Simulation summary

GW (G0W0@PBE) predicts that ordered AlAs0.5Sb0.5 (space group R3m, No. 160) has a calculated energy gap of 1.27 eV.

PBE gives Ta3NbO10 (space group Amm2) (+0.8% biaxial strain in the (001) plane) a calculated energy gap of 2.53 eV.

WC gives GeMgMn (space group P4/nmm, No. 129) (under uniaxial strain of -2.25% in the [001] direction, other dimensions fixed) a magnetic moment per atom of 0.65 μ_B/atom.

rev-vdW-DF2 gives As3Ga2In (space group Imm2, No. 44) (remark: doubtful: the pseudopotential, basis or grid may have caused an error) a softest optical mode frequency at q = 0 (negative if unstable) of 69.74 cm⁻¹.

SCAN gives tungsten mononitride (space group F-43m, No. 216) a calculated energy gap of 0.00 eV.

r2SCAN predicts that ordered FeS0.5Se0.5 (space group C222, No. 21) has a magnetic moment per atom of 0.00 μ_B/atom.

r2SCAN gives a sheet of AuHO2 (uniaxially strained by +0.75% along a shortest lattice vector) a calculated smallest valence-to-conduction band gap at the same k-point of 2.005 eV.

revPBE predicts that FeAl (space group Pm-3m) has a magnetic moment per atom of 0.36 μ_B/atom.